Simulation summary

MoTiGaC (molybdenum titanium gallium carbide) (P-3m1) was studied in DFT-PBEsol, where its B0 equals 180 GPa.

NiGaF5 (nickel gallium fluoride) (Immm) (in the ZnGaF5 lattice) was studied in PBEsol+U, where its magnetic moment equals 0.29 μB per atom.

intermetallic Ru3CoAl4 (Cmmm) was studied in DFT-PBEsol, where its N(E) within ~0.2 eV of EF equals 0.707 states/eV per atom.

Sr2NiO3F (P4/nmm) was studied in PBEsol+DMFT, where its largest lasting magnetic moment of any d shell in the paramagnetic regime equals 0.939 μB, its maximum instantaneous local moment of a d shell equals 1.428 μB and its mass enhancement m*/m equals 3.146.

Rb2TlBr3 (rubidium thallium bromide) (Immm) was studied in mBEEF, where its formation energy equals -1.73 eV per atom.

Sr2SiCN4 (C2/m) (-0.8% biaxial strain in the (001) plane) was studied in DFT-PBEsol, where its atomic volume equals 17.7 Å^3/atom.

Within hybrid DFT (HSE06), Mg7MnO8 (P4/mmm) is found to have a maximum spin magnetic moment on a single atom of 4.547 μB.

intermetallic Rb2NaBi (P63/mmc) (in the K2NaBi lattice) was studied in DFT (r2SCAN), where its calculated direct band gap equals 0.480 eV.